Calculated properties

Formula  Case  Method  Remark  Mean initial-state ΔEB(O 1s) relative to the same atoms with no defect [eV]
InGaZnO4 (amorphous, low density, 5.24 g/cm³)  13 O atoms (those within 4 Å of the defect) at an O vacancy holding one H (charge -1; as H on metal; the missing O was bonded to 1 In, 1 Ga and 1 Zn; nearest metals Zn at 1.5 Å, Ga at 1.9 Å, In at 2.2 Å, Zn at 2.7 Å and In at 3.1 Å)  r2SCAN meta-GGA  not checked against measurements; a learned potential made the glass; metals trap two of the electrons, and in HSE06 such forms are almost never as stable as charge +1; without the cell's charged background, about 0.2 eV higher per unit of positive charge  -0.22